Ag2ScBO4 (I-4) by HSE06+BSE → exciton binding energy (lowest direct state) 0.440 eV, excitation energy of the lowest-lying bright excitonic state 2.414 eV
ZnSc4P4S (R3m, rhombohedral) by PBEsol → frequency of the lowest Γ-point optical mode (negative values denote imaginary frequencies) 13.36 cm-1